Calculated properties

r²SCAN+rVV10 gives Cl on N's site beside a vacancy of N in free-standing monolayer h-BN a stable charge state at midgap Fermi level of 0.00 e. HSE06 ΔSCF on r²SCAN+rVV10 geometries predicts that a Cl atom (bonded to Mo, and to In of the surface) of intact adsorbed MoO2Cl2 on pristine bixbyite-type In2O3(111) (adsorbed at an areal density of 0.56/nm²) (remark: not checked against measurements; at best metastable, as a reacted form is lower) has a Cl 2p3/2 core-electron binding energy shift (ΔCEBE) relative to Cl bound to Mo in an isolated MoO2Cl2 molecule of -1.99 eV. DD-r²SCAN gives Sc incorporated on the Ga sublattice (Sc_Ga) in zinc-blende GaP (F-43m) (most stable geometry for each charge state) (remark: not checked against measurements) a V_rel (q = 0) of 11.8 Å^3, a strain derivative of the formation energy in charge state 0 under tensile biaxial strain in the (001) plane of -77 meV/% and a dE_f/dε (uniaxial stress ∥ [110], tensile ε > 0, q = 0) of -38 meV/%. harmonic transition-state theory on RPBE//rev-vdW-DF2 predicts that Ta(CH3)3Cl2* → Ta(CH2)(CH3)2Cl2* + H* on Cl-precovered, Al-terminated Al3Ta(110) (7.2 Cl/nm²) (1.4 nm² surface supercell) (remark: the surface itself rearranges; the layer rearranges into a lower form than its reference; the layer has a lower arrangement that the search missed; counts from the reactant's rearranged layer; may include a further rebuilding of the surface; a lower path may have been missed; may be too fast, as any rise to the separated fragments isn't counted; the reactant is unbound in this method, so this means little) has a log10 of the forward rate constant in s⁻¹ at 200 °C of -8.6, a log10 of the forward rate constant in s⁻¹ at 300 °C of -4.8 and a log10 of the forward rate constant in s⁻¹ at 400 °C of -2.2. HSE06 hybrid DFT gives a Sn–vacancy defect pair (Sn_Ga–V_Ga) in cubic GaAs (charge -1, spin 1/2, about C1 symmetry, nucleus: Ga with 4 As at 2.45 to 2.48 Å, 2.45 Å from the atom with the most spin) (remark: probably depends on the cell's size; sensitive to the k-mesh) a spin density integrated over the atom's Voronoi cell of 0.012 electrons, a s-projected spin magnetization within the atom's PAW sphere of -0.003 electrons, a net p-electron spin within the atom's projector augmented-wave sphere of 0.002 electrons and a d-orbital spin population in the atom's PAW sphere of 0.007 electrons. transition-state theory on r²SCAN on r²SCAN+rVV10 geometries gives one Ar atom in amorphous Y2O3 (remark: not checked against measurements; a learned potential made the glass; uncertain by an order of magnitude or more; a real film may be far more permeable; in some cells a lower path may be missing, or the gas only turns or shifts at the saddle, or the barrier is only a lower bound for its path, or one of the path's saddles is unconfirmed, so the barrier may be too low, or what the saddle joins is unconfirmed, or the top is approximate, as no saddle converged) a log₁₀[P/(mol m⁻¹ s⁻¹ Pa⁻¹)] for the dilute gas at 25 °C, 5-cell median of -84.9, a log₁₀[P/(mol m⁻¹ s⁻¹ Pa⁻¹)] for the dilute gas at 200 °C, 5-cell median of -58.8 and a log₁₀[P/(mol m⁻¹ s⁻¹ Pa⁻¹)] for the dilute gas at 400 °C, 5-cell median of -45.6. r²SCAN+rVV10//rev-vdW-DF2 predicts that Ti(CH3)Cl2* → TiCl2* + CH3* on N/Ti-terminated TiN(100) (remark: the same calculation in rev-vdW-DF2 missed its lab check) has an activation energy from the adsorbed reactant of 1.20 eV. HSE06 on r²SCAN geometries predicts that an O atom (bonded to 2 Ga and 1 Zn; 3.08 Å from the defect) at an O vacancy holding one H (charge -1; as H on metal; the missing O was bonded to 1 Ga and 2 Zn; nearest metals Zn at 1.5 Å, Ga at 1.6 Å, Zn at 1.9 Å, Ga at 3.2 Å and Zn at 3.2 Å) in a-Ga-Zn-O (cation ratio Ga:Zn = 1:2) (remark: such values missed their lab check; a learned potential made the glass; metals trap two of the electrons, and in HSE06 such forms are almost never as stable as charge +1) has a C_Q (e²qQ/h) of ¹⁷O of 4.76 MHz. HSE06 hybrid DFT predicts that Be incorporated on the C sublattice (Be_C) in 4H-SiC (4H polytype, charge +1, spin 3/2, on the quasi-cubic site of C, about C3v symmetry, nucleus: Be with 4 Si at 2.10 to 2.11 Å, part of the defect and with the most spin) (remark: this charge is never the stable one) has a ⁹Be hyperfine eigenvalue with the smallest magnitude of -6.42 MHz, a principal ⁹Be hyperfine coupling of middle magnitude of -6.42 MHz and a largest-magnitude principal ⁹Be hyperfine value of -6.69 MHz. GGA-PBEsol gives the band of the O-H stretch of weakly hydrogen-bonded OH bonded to three La (the higher in wavenumber of 2 such; one mode per cell) at the reacting site before the step O-H* + O-HfCl3* → (O)2HfCl2* + HCl (earlier: HfCl4 binds at O-H and loses Cl as HCl) on hydroxylated hexagonal La2O3(0001) surface with 10.0 OH/nm² (1.2 nm² supercell) (remark: not checked against measurements; one of several forms of this termination) a surface-normal component of the infrared intensity per cell of 33 km/mol. DD-r²SCAN gives Al on Si's site next to interstitial H in α-quartz SiO2 (P3221) (net spin 0 μB at charge 0 and 1 μB at charge -1) (remark: one charge is never the lowest (negative U); one vibration describes it poorly; such values missed their lab check) a Huang–Rhys factor on the q = 0 potential energy surface, starting from the q = -1 structure of 60, a ħΩ (charge 0, 0/-1 configuration coordinate) of 106 meV and a ħΩ (charge -1, 0/-1 configuration coordinate) of 36 meV. r2SCAN meta-GGA predicts that an Y–vacancy defect pair (Y_Ca–V_F) in cubic CaF2 (net charge 0 e) (remark: such values missed their lab check, which had only other elements) has a F 1s ΔBE (initial state, defective minus perfect crystal, 3-atom average at 2.3 Å from the defect center) of 0.36 eV, a Ca 2p ΔBE (initial state, defective minus perfect crystal, 3-atom average at 2.9 Å from the defect center) of -0.28 eV, a F 1s ΔBE (initial state, defective minus perfect crystal, 3-atom average at 2.9 Å from the defect center) of 0.39 eV, a F 1s ΔBE (initial state, defective minus perfect crystal, 3-atom average at 3.5 Å from the defect center) of -0.11 eV, an initial-state shift in F 1s core-electron binding energy (ΔCEBE) from its perfect-crystal value, for a single atom 3.6 Å from the defect center of 0.12 eV and a F 1s ΔBE (initial state, defective minus perfect crystal, 2-atom average at 4.0 Å from the defect center) of -0.02 eV. r2SCAN meta-GGA gives a Zn atom (bonded to 4 O; 2.93 Å from the defect) at an O vacancy holding one H (charge -1; as H on metal; the missing O was bonded to 1 In and 3 Zn; nearest metals Zn at 1.9 Å, Zn at 2.1 Å, Zn at 2.1 Å, In at 2.2 Å and Zn at 3.1 Å) in a-In-Zn-O (cation ratio In:Zn = 1:3) (remark: not checked against measurements; a learned potential made the glass; it may ionize in a larger cell; metals trap two of the electrons, and in HSE06 such forms are almost never as stable as charge +1; without the cell's charged background, about 0.2 eV higher per unit of positive charge; with the core hole its sign may differ) an initial-state Zn 1s core-level shift (CLS) from the mean Zn binding energy in the defect-free film of -0.33 eV and an initial-state ΔBE(Zn 1s) vs. the same atom without the defect of -0.16 eV. r²SCAN+rVV10 predicts that the etch step *RuBr + *Br → RuBr2(g) (the Ru is an adatom, and takes Br from the terrace) on (110) RuAl with 1.0 Br nm⁻² on its terrace (surface unit cell of 1.00 nm²) (remark: not checked against measurements; a higher saddle may lie on the way; its electronic state is in doubt; r2SCAN+rVV10's magnetism here may be an artefact) has a reverse activation energy from the adsorbed products of 0.35 eV. r²SCAN on HSE06 geometries predicts that a Mn–Sc defect pair (Mn_Ga–Sc_Ga) in wurtzite GaN (P63mc) (charge 0, spin 2, about Cs symmetry, nucleus: Ga with 4 N at 1.94 to 1.96 Å, 3.12 Å from the atom with the most spin, mean of 2 alike) has a nuclear quadrupole coupling constant (NQCC) of gallium-69 of 5.69 MHz and a spin density integrated over the atom's Voronoi cell of 0.004 electrons. RPBE at r²SCAN's lattice predicts that a Ge–Si defect pair (Ge_Al–Si_Al) in wurtzite AlN (defect charge -2, Cs point symmetry) has a length of the shortest Si–N bond at the defect center in a supercell of 72 lattice sites with single-k-point sampling of 1.671 Å. r²SCAN+rVV10 on rev-vdW-DF2 geometries predicts that an ordered monolayer of the phosphonic acid C10H6F17O3P (R-PO(OH)2 → RPO3H* + H*, R = 1H,1H,2H,2H-perfluorodecyl, H* on a surface anion) on unpassivated (110) face of rutile-structured SnO2 (remark: this kind of calculation missed its lab check; sensitive to the slab's thickness; at one density or more, a proton has passed between the heads, so the equation gives their average form; at one density or more, protons moved, so the layer isn't quite the equation's product) has a packing density with the lowest energy per molecule among 1.86, 2.33 and 3.11 of 1.86 molecules/nm². ωB97M-V//ωB97X-D3(BJ) predicts that the gas-phase ion-pair formation e⁻ + Ti(CH2Ph)Cl3 → TiCl3⁻ + CH2Ph⁺ + e⁻ (remark: not checked against measurements; far from the other functionals) has a thermodynamic energy threshold E_thr at 0 K of 6.69 eV. RPBE//rev-vdW-DF2 predicts that the reaction 2 Co(iPr-amd)2(g) + 11 Al(CH3)3(g) + 19/2 H2(g) → Co2Al9(s) + 2 AlH2(iPr-amd)(g) + 6 CH3CHCH2(g) + 4 HCN(g) + 27 CH4(g) (iPr-amd: N,N'-diisopropylacetamidinate) (remark: this method missed its lab check, putting depositions too far uphill) has a ΔE_rxn (electronic) of -16.55 eV, a reaction free energy at 200 °C with each gas at 1 bar of -24.47 eV, a reaction free energy at 300 °C with each gas at 1 bar of -26.24 eV and a reaction free energy at 400 °C with each gas at 1 bar of -27.91 eV. r²SCAN on HSE06 geometries gives Al on C's site next to interstitial C in C (Fd-3m) (charge -2, spin 1/2, about Cs symmetry, nucleus: C with 4 C at 1.50 to 1.56 Å, 2.17 Å from the atom with the most spin, mean of 2 alike) (remark: in a test radical the isotropic part was over 25% off the all-electron value) a carbon-13 contact hyperfine coupling of 45.8 MHz and a b(¹³C) (where A∥ = a + 2b) of 3.54 MHz. PBEsol on r²SCAN geometries predicts that Ti on Zr's site in amorphous Cu50Zr50 (mean over sites) (remark: not checked against measurements; a learned potential made the glass; the electronic state varies in some hops; only 1 site gave a value; sites were chosen for an easy hop of the host's atom) has a ΔE‡ for the hop into a neighboring Zr vacancy of 0.43 eV. r2SCAN meta-GGA predicts that an O atom (bonded to 3 Ga; 2.72 Å from the defect) at an O vacancy (charge 0; the missing O was bonded to 2 Ga and 1 Zn; nearest metals Zn at 1.6 Å, Ga at 1.7 Å, Ga at 1.7 Å, Ga at 3.2 Å and Ga at 3.7 Å) in amorphous Ga-Zn oxide (Ga:Zn = 5:1) (remark: not checked against measurements; a learned potential made the glass; with the core hole its sign may differ) has an initial-state O 1s core-level shift (CLS) from the mean O binding energy in the defect-free film of 0.28 eV and an initial-state ΔBE(O 1s) vs. the same atom without the defect of 0.09 eV. r²SCAN+rVV10 predicts that a stack of two identically oriented CdI2 monolayers arranged as AbC AbC (atomic planes listed from the bottom, A/B/C for anions and a/b/c for cations) has a distance from the top atomic plane of the lower layer to the bottom atomic plane of the upper layer of 3.495 Å, a frequency of the shearing vibration between rigid layers of 11.3 cm^-1 and a layer-breathing phonon frequency with the layers treated as rigid of 21.9 cm^-1. optB88-vdW//rev-vdW-DF2 gives COOH* → CO* + OH* on Al-terminated NiAl(100) (remark: the same calculation in rev-vdW-DF2 missed its lab check) an activation energy from the adsorbed reactant of 0.60 eV. r²SCAN molecular dynamics predicts that a recoiling Ga atom in GaSb (F-43m) (bonded to 4 Sb, 144-atom cell at 0 K, kicked along [-1 0.15 0.55], 46° from pointing at a bonded neighbour, on a line that passes 1.2 Å from the Sb atom 4.9 Å ahead, one trajectory after a recoil of 24.8 eV) has a PKA displacement magnitude Δr(t = 653.06 fs) of 0.41 Å, a PKA displacement magnitude Δr(t = 976.9 fs) of 0.50 Å, a PKA displacement magnitude Δr(t = 1464.4 fs) of 0.48 Å and a PKA displacement magnitude Δr(t = 2196.99 fs) of 0.07 Å. r²SCAN+rVV10 gives polar orthorhombic (Pca21) ZrO2 with Se on 3.12% of the anion sites (mechanically free Zr32O62Se2 cell, single-domain switching by way of Pbcm, oxygen traversing the cation layers) an average volume per cation in the transition-state structure of 34.14 Å^3 and a computed E_gap (at the transition state) of 2.33 eV. LAK on r²SCAN geometries predicts that a Ga atom (bonded to 4 O; 2.76 Å from the defect) at an O vacancy (charge +2; the missing O was bonded to 1 In and 2 Ga; nearest metals Ga at 2.2 Å, In at 2.2 Å, Ga at 2.8 Å, Zn at 3.0 Å and In at 3.1 Å) in amorphous 2:3:1 indium-gallium-zinc oxide (remark: such values missed their lab check; a learned potential made the glass) has a ⁷¹Ga quadrupole coupling constant (C_Q) of 27.1 MHz. HSE06 hybrid DFT gives a vacancy of O next to interstitial H in ZrSiO4 (I41/amd) (charge 0, spin 1/2, about Cs symmetry) (remark: this charge is never the stable one) a total net spin on hydrogen atoms of 0.14 electrons, a total net spin on oxygen atoms of 0.17 electrons, a total net spin on silicon atoms of 0.05 electrons and a total net spin on zirconium atoms of 0.63 electrons. PBEsol on r²SCAN geometries gives an extra Rh atom in borophosphosilicate glass with three B and two P to 14 Si (charge 0, mean over cells' lowest sites) (remark: not checked against measurements; the glass is a bond-switching model) a formation energy in the Rh-rich limit (bulk Rh reference) of 3.82 eV and a dissolution energy with respect to a free Rh atom of -2.85 eV. r2SCAN meta-GGA gives Ta_i in amorphous SiO2 (q = +1, EF = Eg/2 above the VBM, average of the lowest-energy sites of all cells) (remark: not checked against measurements; a learned potential made the glass) a formation energy in the Ta-rich limit (bulk Ta reference) of 3.40 eV and a dissolution energy with respect to a free Ta atom of -4.51 eV. HSE06 hybrid DFT predicts that a W–O defect pair (W_Hf–O_i) in ordered Hf0.5Zr0.5O2 (Pc) (polar orthorhombic phase, Hf and Zr in alternate (001) planes, charge -1, spin 1/2, about C1 symmetry, nucleus: O with 1 W at 1.97 Å, 1 Hf at 2.07 Å and 1 Zr at 2.28 Å, 1.97 Å from the atom with the most spin) has a ¹⁷O isotropic hyperfine coupling constant of 2.59 MHz, a uniaxial hyperfine constant b of the oxygen-17 nucleus (A∥ = a + 2b) of -5.71 MHz, an eQV_zz/h at the ¹⁷O nucleus of -2.45 MHz, an asymmetry of the EFG tensor of 0.75, a spin density integrated over the atom's Voronoi cell of 0.040 electrons and a net p-electron spin within the atom's projector augmented-wave sphere of 0.010 electrons. a mean-field microkinetic model on optB88-vdW//rev-vdW-DF2 (worse than guessing on published processes) predicts that MoCl4/NH3 thermal ALD of Mo2N on Mo/N-terminated β-Mo2N(001) (doses: 10 Pa for 2 s then 100 Pa for 10 s, with 5 s purges) (remark: this model missed its lab check; the model lacks some of a nitride's states, so a lack of growth may be false; saturation is unsure, as dense layers rebuild the surface; no growth of Mo2N; that may be false, as this functional puts deposition too far uphill) has a net Mo gain per ALD cycle at a substrate temperature of 100 °C of 0.00 atoms/nm², a net N gain per ALD cycle at a substrate temperature of 100 °C of 0.00 atoms/nm², a net Mo gain per ALD cycle at a substrate temperature of 200 °C of 0.00 atoms/nm², a net N gain per ALD cycle at a substrate temperature of 200 °C of 0.00 atoms/nm², a net Mo gain per ALD cycle at a substrate temperature of 300 °C of 0.00 atoms/nm² and a net N gain per ALD cycle at a substrate temperature of 300 °C of 0.00 atoms/nm².